{"formula": "Si", "sg": "Fd-3m", "case": "Be on Si's site at the perfect 60° dislocation, Burgers vector 1/2⟨110⟩, line along ⟨110⟩, glide plane (111), core structure: glide set, with a 5/7 ring and its core atoms paired along the line, one defect per 15.4 Å of line", "xc": "dielectric-dependent r²SCAN hybrid on r²SCAN geometries", "remark": "the same calculation in r2SCAN missed its lab check", "segregation energy from the bulk (charge state -2) to the dislocation core (charge state 0), Fermi level at mid-gap, sign chosen so that positive means attraction [eV]": 0.91}
{"formula": "hexagonal La2O3", "sg": "P-3m1", "case": "Si on La's site next to interstitial H, charge +1, spin 1/2, about C1 symmetry", "xc": "DD-PBE0 on HSE06 geometries", "remark": "this charge is never the stable one; probably depends on the cell's size", "total spin population on the H atoms [electrons]": 0.00, "total spin population on the La atoms [electrons]": 0.55, "total spin population on the O atoms [electrons]": 0.44, "total spin population on the Si atoms [electrons]": 0.00}
{"formula": "CdTe (F-43m) with Al replacing 3.12% of the Cd atoms (4.5×10²⁰ cm⁻³)", "case": "periodic array of neutral dopants, at the undoped r2SCAN+rVV10 lattice, no spin-orbit coupling", "xc": "TASK on r²SCAN geometries", "remark": "the same calculation in HSE06 missed its lab check; the sampled k-points may miss some valleys", "upward shift of the absorption onset energy (pristine host, same electron density, uniform neutralising background) [eV]": 0.965, "optical effective mass of the undoped host with the same number of electrons added in a jellium background [m_e]": 0.394, "Drude plasma frequency of the pristine host with the same electron concentration and a uniform compensating background [eV]": 1.26}
{"formula": "oxidation of the Zn–Se bond in the ZnSe cluster model Zn(OH)(H2O)2-SeH by H2O2 in aqueous solution", "case": "3 further explicit waters, etchant at 1 mol/L, multistep oxidation", "xc": "PBE0-D3(BJ)/SMD//B3LYP-D4", "remark": "this method missed its lab check; includes the metal's uptake of water; the metal may hold too few waters", "relative Gibbs energy of the pre-reactive complex (25 °C, separated reactants as zero) [kJ/mol]": -14.5, "Gibbs free energy of the first transition state (Zn-O bond formation) relative to the separated reactants at 25 °C [kJ/mol]": 25.4, "intermediate free energy referenced to the free reactants (bond not yet broken, entering group other than water bonded to the metal, 25 °C) [kJ/mol]": -13.1, "Gibbs energy at 25 °C of the 2nd TS (forming bond Se–O, breaking bonds Zn–Se and O–O, one hydrogen transfer) minus that of the separated reactants [kJ/mol]": 88.5, "free energy of the product complex with respect to the isolated reactants at 25 °C [kJ/mol]": -163.9}
{"formula": "Zr in place of one Si atom in the top plane of the Si-terminated Mo3Si(110) surface", "xc": "BEEF-vdW on rescaled rev-vdW-DF2 geometries", "remark": "the same calculation in rev-vdW-DF2 missed its lab check on pure metals", "substitutional formation energy E_form (Zr supplied by solid zirconium, Si removed to solid silicon) [eV]": 1.36, "segregation energy E_seg with respect to the same type of site at a depth of 3.2 Å (negative if this site is favoured) [eV]": -0.87}
{"formula": "α-cristobalite SiO2(101) with a single-silanol surface concentration of 4.9 × 10¹⁴ cm⁻²", "case": "reaction Zr-O-H* + SiH3(NiPr2) → Zr-O-SiH3* + HNiPr2 (next cycle's ligand exchange; following O-H* + ZrCl4 → O-ZrCl3* + HCl and then O-ZrCl3* + H2O → O-ZrCl2(OH)* + HCl and then O-ZrCl2(OH)* + H2O → O-ZrCl(OH)2* + HCl and then O-ZrCl(OH)2* + H2O → O-Zr(OH)3* + HCl; the grafted Zr is bonded to one O and one OH of the surface), 1.63 nm² cell", "xc": "HSE06-D3(BJ)//r²SCAN+rVV10", "remark": "not checked against measurements; the by-product is still bonded", "reaction energy from isolated reactants to adsorbed products (before desorption) [eV]": -1.47, "energy of desorption of the volatile reaction product [eV]": 0.66}
{"formula": "amorphous Ga-Zn oxide (Ga:Zn = 1:2)", "case": "Zn atom (bonded to 4 O at 1.86 to 2.30 Å), defect-free, quenched sample 6", "xc": "r²SCAN with semicore states", "remark": "such values missed their lab check; a learned potential made the glass; the sign means little, as η is near 1", "⁶⁷Zn quadrupolar coupling constant C_Q [MHz]": 43.5}
{"formula": "AlN", "case": "strontium replacing aluminum, net spin 3 μB at charge +2 and 2 μB at charge +1, in a metastable form at charge +1", "xc": "DD-r²SCAN + one-dimensional multiphonon theory with HSE06 coupling", "remark": "the spin is unsure; such values missed their lab check badly, and real capture can be far faster", "direct nonradiative multiphonon hole capture cross section at T = 300 K, initial charge state +1 [cm²]": 1.6e-18}
{"formula": "OsSi", "sg": "#221", "case": "free-standing (110) slab, 1.87 nm thick,, 9 atomic layers, 300 K, current along [001]", "xc": "PBEsol + non-self-consistent spin-orbit coupling on rescaled r²SCAN geometries", "remark": "not checked against measurements", "ballistic conductance divided by width (Gb/W) [G₀/nm]": 14.3, "Sharvin conductance per unit cross section GSh/A [×10¹⁵ S/m²]": 0.592, "per-area ballistic conductance ratio (G/A)/(G/A)_bulk": 1.67, "bulk-normalized conductivity (CRTA, same τ as bulk)": 1.01}
{"formula": "elementary step *SiH2I2 → *SiHI2 + *H on the Si/Ti-terminated (131) facet of TiSi2 (C54 structure, a < b < c)", "xc": "harmonic transition-state theory on RPBE//rev-vdW-DF2", "remark": "an adsorbate has partly split; it probably has a faster way to split", "log10 of the rate constant of the forward reaction in s⁻¹ at 200 °C": 10.0, "log10 of the rate constant of the forward reaction in s⁻¹ at 300 °C": 10.6, "log10 of the rate constant of the forward reaction in s⁻¹ at 400 °C": 11.0}
{"formula": "ZrO2 in the tetragonal P42/nmc structure with Sc replacing 3.12% of the cations and H replacing 1.56% of the anions", "case": "stress-free, one quasi-random Zr31ScO63H cell", "xc": "HSE06 on r²SCAN+rVV10 geometries", "remark": "not checked against measurements", "shift of the highest occupied level from its position in the polar Pca2_1 phase, using anion alignment [eV]": 0.11, "conduction band edge relative to that of the polar Pca21 phase, with levels aligned at the anions [eV]": 0.04}
{"formula": "amorphous phase of In-Ga-Zn-O with 3:1:1 cation stoichiometry", "case": "O atom (bonded to 2 In and 2 Ga; 3.23 Å from the defect) at an O vacancy (charge +2; the missing O was bonded to 2 In and 1 Ga; nearest metals Ga at 1.8 Å, In at 2.0 Å, In at 2.5 Å, In at 3.4 Å and Zn at 3.5 Å)", "xc": "LAK on r²SCAN geometries", "remark": "such values missed their lab check; a learned potential made the glass; includes a lasting rearrangement of the glass", "C_Q(¹⁷O) [MHz]": 3.72}
{"formula": "clean Co(0001)", "case": "surface Co atom (bonded to 9 Co, and to N of the adsorbate; 0.2 Å above the adsorbate-free surface's top heavy atom) beside intact adsorbed 1,2,4-triazole, coverage 1.19 per nm²", "xc": "PBEsol ΔSCF on r²SCAN+rVV10 geometries", "remark": "its lab check passed, but had no case like this; its calibration, in a metal, may not carry over; about the mean of a spin-split line", "BE(Co 2p3/2) relative to the Fermi edge with single-line experimental calibration [eV]": 778.27}
{"formula": "bare Ru(0001)", "case": "band of the symmetric Ru-O stretch of OH bonded to three Ru (one mode per cell) at the reacting site after the step H2O → OH* + H* (H2O dissociates at a bond to H), 1.0 nm² cell", "xc": "PBEsol", "remark": "the product may have lower forms", "mean bond distance of the stretching bonds [Å]": 2.154}
{"formula": "third transition state in the aqueous cleavage of the B-N bond of B(NH2)2-NHB(NH2)2 (a cluster model of boron nitride) by water", "case": "3 further explicit waters, in pure water, associative path; at this point: H transfer", "xc": "B3LYP-D4/C-PCM", "d(B–N) for the bond to the leaving group [Å]": 1.636, "imaginary-mode frequency νi (magnitude) [cm⁻¹]": 988}
{"formula": "reaction SiH3N(CH3)2* → N(CH3)2* + SiH3* on Si-terminated NbSi2(10-12) whose surface already holds 7.8 CH3 per nm²", "case": "1.53 nm² cell", "xc": "optB88-vdW//rev-vdW-DF2", "remark": "the same calculation in rev-vdW-DF2 missed its lab check on clean surfaces' barriers; the saddle has no imaginary mode on a rigid slab; the surface itself rearranges; the layer rearranges into a higher form than its reference, and a lower one may exist; may include a further rebuilding of the surface; it binds differently on the clean surface", "ΔETS relative to the clean surface (gas-phase reference for both) [eV]": 2.35}
{"formula": "Pt monomer at a close-packed step on Ta(110)", "xc": "transition-state theory on RPBE with PBEsol's prefactor", "remark": "the same calculation in r2SCAN+rVV10 missed its lab check on barriers", "hop-over (roll-over) step-descent rate per path at 25 °C [s⁻¹]": 6.1e-05, "hop-over (roll-over) step-descent rate per path at 100 °C [s⁻¹]": 0.11, "hop-over (roll-over) step-descent rate per path at 250 °C [s⁻¹]": 620, "hop-over (roll-over) step-descent rate per path at 400 °C [s⁻¹]": 72000}
{"formula": "amorphous In-Zn oxide (In:Zn = 1:2)", "case": "O atom (bonded to 2 In and 1 Zn; 3.36 Å from the defect) at an O vacancy holding two H (charge 0; as two H on metals; the missing O was bonded to 1 In and 3 Zn; nearest metals Zn at 1.8 Å, In at 1.8 Å, Zn at 2.2 Å, Zn at 2.7 Å and In at 3.2 Å)", "xc": "r2SCAN", "remark": "not checked against measurements; a learned potential made the glass; with the core hole its sign may differ", "O 1s binding energy shift in the initial-state approximation, relative to the O mean in the pristine film [eV]": -1.02, "O 1s binding energy shift in the initial-state approximation, relative to the same atom without the defect [eV]": -0.32}
{"formula": "NO adsorbed on Al-terminated D023-ZrAl3(110)", "xc": "rev-vdW-DF2", "remark": "this method missed its lab check on binding energies; some starts fell apart, so it may be short-lived", "harmonic Gibbs free energy of adsorption at 10 Pa and 200 °C [eV]": -1.95, "harmonic Gibbs free energy of adsorption at 10 Pa and 300 °C [eV]": -1.68, "harmonic Gibbs free energy of adsorption at 10 Pa and 400 °C [eV]": -1.42}
{"formula": "a shorted capacitor of wurtzite Ga0.67Sc0.33N (0001) between CoAl(110) electrodes", "case": "8 cation planes thick, ordered alloy with zigzag chains of the rarer cation, CsCl-type CoAl strained to fit the film, abrupt single-domain model", "xc": "RPBE on r²SCAN+rVV10 geometries", "remark": "the same calculation in r2SCAN+rVV10 missed its lab check; the electrode is strained by up to 6.6%; includes any change in the interface's bonding", "change in electron Schottky barrier height on polarization reversal (P away from minus toward the electrode) [eV]": -0.72}
{"formula": "amorphous In-Zn oxide (In:Zn = 5:1)", "case": "In atom (bonded to 6 O; 3.83 Å from the defect) at interstitial H (charge -1; as H on metal; nearest metals In at 1.8 Å, In at 2.3 Å, In at 2.4 Å, In at 3.6 Å and In at 3.7 Å)", "xc": "HSE06 on r²SCAN geometries", "remark": "such values missed their lab check, which had only other elements; a learned potential made the glass; usually not the lowest form at this charge; includes a lasting rearrangement of the glass", "quadrupole coupling constant C_Q of ¹¹⁵In [MHz]": 128}
{"formula": "Si/Ti-terminated (0001) face of Ti5Si3 with one iridium atom substituted at a top-layer silicon site", "xc": "rev-vdW-DF2", "Ir height above the topmost atoms of the clean surface [Å]": -0.11, "off-centre displacement of the iridium atom [Å]": 0.13, "shortest d(Ir–Ti) [Å]": 2.47, "shortest d(Ir–Si) [Å]": 3.01, "Ir Bader charge [e]": -1.64, "largest host-lattice atomic displacement u_max [Å]": 0.24}
{"formula": "atomic hydrogen adsorbed on iridium (211) with CO preadsorbed at 9.1 per nm²", "case": "1.09 nm² cell", "xc": "rev-vdW-DF2", "remark": "this method missed its lab check on clean surfaces", "formation energy with H2(g) as the reference state [eV]": -0.45, "change in E_ads with respect to the pristine surface (positive = less strongly bound) [eV]": 0.31}
{"formula": "Ag adatom on W(211)", "xc": "transition-state theory on RPBE with PBEsol's prefactor", "remark": "the same calculation in r2SCAN+rVV10 missed its lab check on barriers", "jump rate per path along the easiest diffusion direction at 25 °C [s⁻¹]": 3e+08, "jump rate per path along the easiest diffusion direction at 100 °C [s⁻¹]": 1.5e+09, "jump rate per path along the easiest diffusion direction at 250 °C [s⁻¹]": 9.8e+09, "jump rate per path along the easiest diffusion direction at 400 °C [s⁻¹]": 2.7e+10}
{"formula": "single Ti adatom on monolayer h-BN under 1.5% of biaxial tension", "xc": "PBEsol", "remark": "the same calculation in r2SCAN+rVV10 missed its lab check on metal adatoms; a closer site of lower spin may have been missed", "energy change on adsorbing an isolated atom on the surface (negative if bound) [eV]": -1.213}
{"formula": "monoclinic Ga2O3", "case": "calcium replacing gallium neighboring aluminum replacing gallium, charge +1, spin 1, on the Ga site with 6 O at a mean 2.00 Å and the Ga site with 6 O at a mean 2.00 Å, about C1 symmetry, nucleus: O with 2 Ga at 1.90 to 2.07 Å and 1 Ca at 2.31 Å, with the most spin", "xc": "DD-PBE0 on HSE06 geometries", "isotropic ¹⁷O hyperfine constant A_iso [MHz]": -28.1, "anisotropic ¹⁷O hyperfine coupling constant b (A∥ = a + 2b) [MHz]": -64.0, "oxygen-17 quadrupole coupling constant (QCC) [MHz]": -14.4, "net unpaired spin inside the atomic Voronoi polyhedron [electrons]": 0.867}
{"formula": "bare Ni(111)", "case": "O atom (in C5MoO5; bonded to C, and to Ni of the surface; one of 2 alike) of reacted Mo(CO)6 (split into C5MoO5 (on Ni) and CO (on Ni)), coverage 1.20 per nm²", "xc": "RPBE ΔSCF on r²SCAN+rVV10 geometries", "remark": "not checked against measurements; other products may be lower", "core-level shift (CLS) of O 1s, after addition of the surface's pre-adsorption work function, with respect to O bound to C in the free hexacarbonylmolybdenum(0) molecule [eV]": -3.73}
{"formula": "gas-phase ligand exchange between ZrHF3 and BH3 to form ZrH2F2 and BH2F", "xc": "CCSD(T)//ωB97X-D3(BJ)", "remark": "not checked against measurements", "molar reaction enthalpy ΔrH at T = 298 K [kJ/mol]": 86.6}
{"formula": "gaseous BCl2(OSiH3)", "case": "name: dichloro(siloxy)borane", "xc": "G0W0@ωB97X-D3(BJ)//ωB97X-D3(BJ)", "binding energy of the occupied level numbered 1 from the HOMO, degenerate sets counted once [eV]": 11.8, "binding energy of the occupied level numbered 2 from the HOMO, degenerate sets counted once [eV]": 12.2, "binding energy of the occupied level numbered 3 from the HOMO, degenerate sets counted once [eV]": 12.4, "binding energy of the occupied level numbered 4 from the HOMO, degenerate sets counted once [eV]": 12.6, "binding energy of the occupied level numbered 5 from the HOMO, degenerate sets counted once [eV]": 12.7, "binding energy of the occupied level numbered 6 from the HOMO, degenerate sets counted once [eV]": 13.3}
{"formula": "amorphous phase of In-Ga-Zn-O with 10:1:1 cation stoichiometry", "case": "nearest metal to an H on metal at an O vacancy holding one H (charge +1)", "xc": "LAK on r²SCAN geometries", "remark": "such values missed their lab check, which had only other elements; a learned potential made the glass", "mean abs(C_Q) of ¹¹⁵In over 15 sites where the atom is In [MHz]": 194, "minimum magnitude of the ¹¹⁵In quadrupolar coupling constant C_Q over 15 In sites [MHz]": 61, "highest absolute value of C_Q(¹¹⁵In) across 15 sites occupied by indium [MHz]": 394, "variability (1 SD) in the magnitude of the ¹¹⁵In QCC (C_Q) across 15 In-occupied sites [MHz]": 95, "mean magnitude of the nuclear quadrupole coupling constant C_Q of ¹¹⁵In over the 10 sites bonded to 4 O and 1 H [MHz]": 199}
{"formula": "Si–N bond-breaking reaction between HF and Si(OH)3-NH2 (silicon nitride in the cluster approximation) under aqueous conditions", "case": "no further explicit waters, etchant at 1 mol/L, associative path", "xc": "PBE0-D3(BJ)/SMD//B3LYP-D4", "remark": "this method missed its lab check; the change with temperature is unreliable; ωB97M-V's Si-N barriers are far below those from measured etch rates", "log₁₀(k_TST/s⁻¹) per bond (80 °C, [etchant] = 1 M)": 9.2}
{"formula": "aqueous cleavage of the Si-O bond of Si(OH)3-OC2H5 (a cluster model of deposited SiO2) by water (helped by H3PO4)", "case": "3 further explicit waters, etchant at 1 mol/L, associative path", "xc": "ωB97M-V/SMD//B3LYP-D4", "remark": "this method missed its lab check", "ΔG‡ at 25 °C (maximum rise in G from the reactants or any prior minimum) [kJ/mol]": 66.3, "log₁₀(k_TST/s⁻¹) per bond (25 °C, [etchant] = 1 M)": 1.2, "log_10 of the per-bond second-order Eyring rate constant (M⁻¹ s⁻¹) at 25 °C in the dilute limit": 1.2}